Calculated properties

Formula & System & Method & Remark & d_min(Si_ads-Ti_surf) [Å] & d_min(N_ads-Ti_surf) [Å] & d_min(H_ads-Ti_surf) [Å] \\
\hline
trisilylamine adsorbate on a bare titanium(0001) surface & coverage 0.84 per nm², reacted: split into Si3NH3 (on Ti) and 6 × H (on Ti), 6 Si-H bonds opened & r²SCAN+rVV10 & may include a change of the slab's magnetic state; the slab's magnetism is unchecked; the slab's magnetism is probably much exaggerated & 2.45 & 2.14 & 1.90 \\